{"formula": "orthorhombic MgHN(110) surface", "sg": "No. 40", "case": "5.3 Å thick film", "xc": "PET-OMat-S+D3(BJ) (machine-learned potential)", "surface energy σ [J/m²]": 1.27}
{"formula": "tetragonal RbKCaH4", "sg": "No. 107", "case": "neutral V_Ca, 35 atoms per supercell", "xc": "SCAN+rVV10", "total magnetization of the cell [μ_B]": 2, "maximum site-projected spin moment [μ_B]": 0.308}
{"formula": "orthorhombic IrSbS(100) surface", "sg": "No. 29", "case": "12.1 Å thick film", "xc": "HISS", "computed Eg [eV]": 1.12}
{"formula": "tetragonal RbCuCl3(100) surface", "sg": "No. 139", "case": "6.8 Å thick film", "xc": "DFT-r2SCAN", "ionization potential (IP) [eV]": 6.58}
{"formula": "orthorhombic KLiO(010) surface", "sg": "No. 64", "case": "9.5 Å thick film", "xc": "r²SCAN+D4", "surface energy σ [J/m²]": 1.04}
{"formula": "Pd3Au3Ag3In5Sn", "sg": "R3", "xc": "DFT-r2SCAN", "remark": "doubtful: the k-mesh, or the interpolation on it, may be too coarse", "unit cell dimension a [Å]": 7.828, "lattice constant c [Å]": 16.97}
{"formula": "rhombohedral Cd2HgZn2Se5", "sg": "No. 160", "xc": "MACE-MPA-0 (machine-learned potential)", "bulk modulus B0 [GPa]": 45}
{"formula": "hexagonal Zr2BTe(11-20) surface", "sg": "No. 194", "case": "7.2 Å thick film", "xc": "DFT-r2SCAN", "surface energy σ [J/m²]": 1.74}
{"formula": "hexagonal Sc3PtGa5", "sg": "No. 189", "xc": "DFT-r2SCAN", "density of states N(E) averaged over approximately EF ± 0.2 eV [states/eV per atom]": 0.228}
{"formula": "tetragonal Sr2FeMoO6", "sg": "No. 87", "xc": "DFT-HSE06", "total magnetic moment per atom [μB per atom]": 0.40, "experiment": "saturation moment per atom 0.36 μB (low temperature)"}
{"formula": "tetragonal HfPd2In", "sg": "No. 123", "case": "Mg_In, +1.6% biaxial strain in the (001) plane (indexed on the ordered cell), 1 in 8", "xc": "DFT-r2SCAN", "density of states N(E) averaged over approximately EF ± 0.4 eV [states/eV per atom]": 0.506}
{"formula": "rhombohedral Y8GaTe4S3", "sg": "No. 166", "case": "neutral N_i, 32-atom cell, μi = μi(pure element)", "xc": "DFT-PBEsol", "defect formation enthalpy ΔHf [eV]": -0.89}
{"formula": "SnGe", "sg": "P-1", "case": "neutral Ge vacancy (site 3 of 3), 24-atom cell", "xc": "DFT-r2SCAN", "density of states N(E) averaged over approximately EF ± 0.4 eV [states/eV per atom]": 0.185}
{"formula": "tetragonal Mg4Au3Ga", "sg": "No. 123", "case": "Si_Ga, 1/4 substitution", "xc": "BEEF-vdW", "density of states N(E) averaged over approximately EF ± 0.4 eV [states/eV per atom]": 0.312}
{"formula": "monoclinic Ga3Al2P2As3", "sg": "No. 8", "case": "Pb_Al (site 2 of 2), 1/6 substitution", "xc": "DFT-PBEsol", "energy of substitution [eV]": 2.24}
{"formula": "tetragonal ScPtIn2", "sg": "No. 139", "xc": "DFT-PBEsol", "elastic stiffness coefficient c44 [GPa]": 42.18, "Poisson's ratio (Hill)": 0.357, "longitudinal wave velocity of the polycrystalline aggregate [km s⁻¹]": 3.509, "transverse elastic wave velocity in the polycrystal [km s⁻¹]": 1.653, "Debye temperature from elastic constants [K]": 204.6}
{"formula": "trigonal In2GaPSb2", "sg": "No. 156", "case": "neutral V_Sb (next to 3 Ga and 1 In), 24-atom cell, μi = μi(pure element)", "xc": "DFT-PBEsol", "defect formation enthalpy ΔHf [eV]": 2.51}
{"formula": "Ir2Pt", "case": "slab model of the (010) surface, thickness of about 12 Å, with substitution of the outermost Ir by Co", "xc": "PBEsol+SOC", "density of states N(E) averaged over approximately EF ± 0.2 eV [states/eV per atom]": 1.438, "maximum site-projected spin moment [μ_B]": 1.617, "maximum absolute local orbital moment [μ_B]": 0.115}
{"formula": "tetragonal Cu3AlTe4", "sg": "No. 121", "xc": "HISS", "density of states N(E) averaged over approximately EF ± 0.4 eV [states/eV per atom]": 0.486}
{"formula": "hexagonal Ti4GaAlN2", "sg": "No. 187", "case": "neutral V_Ti (site 2 of 2), 32 atoms per supercell", "xc": "MS1", "density of states N(E) averaged over approximately EF ± 0.4 eV [states/eV per atom]": 0.374}
{"formula": "CaTiF6", "sg": "C2/m", "case": "Lu substituting for Ca, 1 in 4", "xc": "PBEsol+DMFT", "remark": "doubtful: the run may have ended in a false, metastable or unconverged electronic or spin state", "largest paramagnetic-state d-shell local moment at long times [μ_B]": 0.014, "highest instantaneous on-site magnetic moment of the d electrons [μ_B]": 0.894}
{"formula": "Ge2Bi2Se5", "sg": "P-3m1", "xc": "r²SCAN+rVV10", "orientationally averaged effective hole mass (harmonic average) [m0]": 0.236}
{"formula": "cubic Lu4PtCd", "sg": "No. 216", "case": "neutral V_Pt, 24-atom cell, μi = μi(pure element)", "xc": "PET-OMat-S (machine-learned potential)", "defect formation enthalpy ΔHf [eV]": 3.57}
{"formula": "Ru2Ni2Cu", "sg": "I4/mmm", "case": "(110) surface, 3.7 Å film", "xc": "DFT-r2SCAN", "density of states N(E) averaged over approximately EF ± 0.2 eV [states/eV per atom]": 1.437}
{"formula": "orthorhombic BaY3Ru(001) surface", "sg": "No. 51", "case": "6.6 Å thick film", "xc": "HISS", "work function [eV]": 2.65}
{"formula": "NiNbO4", "sg": "C2/m", "case": "(001) surface, 18.4 Å film", "xc": "SevenNet-0 (machine-learned potential)", "surface energy σ [J/m²]": 0.65}
{"formula": "tetragonal Ti5In2Bi(100) surface", "sg": "No. 139", "case": "10.4 Å thick film", "xc": "vdW-DF3-opt2", "work function [eV]": 4.22}
{"formula": "tetragonal BaTiO3", "sg": "P4mm", "case": "Sr substituting for Ba, 1 in 8", "xc": "AM05", "remark": "doubtful: it includes the strain energy of another functional's geometry", "energy of substitution [eV]": -0.08}
{"formula": "HfZrSe2Te2", "sg": "Pm", "case": "sheet, 1 layer", "xc": "HSE06+D3(BJ)", "computed Eg [eV]": 0.37}
{"formula": "monoclinic Ga2AlP3(100) surface", "sg": "No. 5", "case": "11.6 Å thick film", "xc": "HSE06@PBE", "EA [eV]": 3.98}
{"formula": "RuPdGa2", "case": "slab model of the (110) surface, ~9 Å thick", "xc": "v2-sregTM", "work function [eV]": 4.83}
{"formula": "orthorhombic Sn2Te3", "sg": "No. 62", "case": "two-dimensional structure, 2L", "xc": "HSE12", "computed Eg [eV]": 0.00}